Simulation summary

crystal; symmetry; functional; remark; magnetic moment per atom [μB per atom]
BaCu2O5Sc2Se2Sr2; I4/mmm; DFT-r2SCAN; -; 0.00
AgBi16Lu14O48Y; P1; r2SCANh; -; 0.00
Sr2Sc2O5; Ima2; DFT-HSE06; -; 0.00
Sr2FeTiO6; R-3m; r2SCAN+U; -; 0.40
B31GaN32; P-43m; DFT-r2SCAN; -; 0.00
Al3NiPt2; P-3m1; DFT-r2SCAN; -; 0.00
trigonal platinum dibismuthide; P31m; r2SCAN+D4; -; 0.00
Ca2Pd6Si; R-3m; DFT (LDA); -; 0.00
PbS (lead monosulfide); P-6m2; rev-vdW-DF2; -; 0.00
Ge2La3Si; Pnma; DFT-r2SCAN; -; 0.00
Ce(CO3)(OH)2; P21; r2SCAN+rVV10; -; 0.00
Ba6O15Ti4; P4/nmm; r2SCAN+rVV10; -; 0.00
Ag2BiO4; P43; DFT-r2SCAN; -; 0.00
BeAlAsTe; R3m; HSE06+D3; -; 0.00
AlGaIn2Te4; I-42m; r2SCAN+rVV10; -; 0.00
Dy3YSe6; R3; DFT-r2SCAN; 4f moments left out; 0.00
SSe2Ti; P21/m; DFT-r2SCAN; -; 0.00
LaBi7Sc8O24; R3; DFT-r2SCAN; -; 0.00
O35STa12Y4; Cm; r2SCANh; -; 0.00
CsTiTa2S6; P-62m; DFT-r2SCAN; the magnetic order is undecided; 0.25
Fe2NiPd; Pmma; DFT-r2SCAN; -; 1.70
CaHfLu2Se6; C2; DFT-r2SCAN; -; 0.00
Gd8O24Ti7; P-1; DFT-r2SCAN; -; 1.33
Y2C2Te; Cmcm; r2SCAN+rVV10; -; 0.00
MgO; P-6m2; DFT-r2SCAN; -; 0.00
SrY3Si4; Pmmn; DFT-r2SCAN; -; 0.00
O4TeZn; P4/m; DFT-PBEsol; -; 0.00
Nb35O36Zn; Pmmm; DFT-r2SCAN; -; 0.00
C8Hf3Nb6; P-31m; DFT-r2SCAN; -; 0.00
N5Pa4Te3; Cmcm; DFT-r2SCAN; -; 0.00
BaO12Rb2Si2Te2; R-3; r2SCAN+rVV10; -; 0.00
Ag3Si5As6; I-43m; r2SCAN+rVV10; -; 0.00